First-principles data

| Formula | Symmetry | Functional | Magnetization M [μ_B/atom] |
|---|---|---|---|
| TiGa<sub>2</sub>O<sub>4</sub>Se | C2/m | r2SCAN+U+rVV10 | 0.0 |